DFT results

[r2SCAN+D3] a-AsSbTeSe (atomic ratio As:Sb:Te:Se = 16:10:48.8:25.2) (remark: a learned potential made the glass): formation energy = 0.030 eV atom⁻¹
[r2SCAN meta-GGA] a-Mg17.3Si15.6La10.4O42N14.7 (remark: a learned potential made the glass): formation energy = -2.591 eV atom⁻¹
[r2SCAN meta-GGA] amorphous La65Si35 oxide (remark: a learned potential made the glass): formation energy = -3.472 eV atom⁻¹